Simulation summary

diffusion of scandium in bulk rhodium | PBEsol (remark: the same calculation in r2SCAN missed its lab check) | vacancy-mediated migration barrier of substitutional Sc on Rh sites, as an Sc–vacancy pair: 1.93 eV